First-principles data

| crystal | space group | system | theory | remark | result |
|---|---|---|---|---|---|
| tetragonal Al3Ru2 | I4/mmm | Cr in solid solution, chemical potentials bounded by the elemental phases or spontaneous vacancy formation, competing compounds not considered | RPBE on r2SCAN geometries | the same calculation in r2SCAN missed its lab check; this route is in doubt | equilibrium activation energy of diffusion by Ru vacancies, from its most stable site (Ru-rich) 6.15 eV; equilibrium activation energy of diffusion by Al vacancies, from its most stable site (Ru-rich) 2.34 eV; equilibrium activation energy of diffusion by Ru vacancies, from its most stable site (Al-rich) 3.49 eV; equilibrium activation energy of diffusion by Al vacancies, from its most stable site (Al-rich) 5.29 eV |
| cubic AlRu | Pm-3m | Ir in solid solution, chemical potentials bounded by the elemental phases or spontaneous vacancy formation, competing compounds not considered | RPBE on r2SCAN geometries | the same calculation in r2SCAN missed its lab check | equilibrium activation energy of diffusion by Ru vacancies, from its most stable site (Ru-rich) 3.98 eV; equilibrium activation energy of diffusion by Ru vacancies, from its most stable site (Al-rich) 2.72 eV |
| RuTi | Pm-3m | dissolved Cd, rich limits set by the pure elements or spontaneous vacancies, ignoring other compounds | optB86b-vdW on r2SCAN geometries | the same calculation in r2SCAN missed its lab check; this route is in doubt | equilibrium activation energy of diffusion by Ru vacancies, from its most stable site (Ru-rich) 8.60 eV; equilibrium activation energy of diffusion by Ru vacancies, from its most stable site (Ti-rich) 4.94 eV |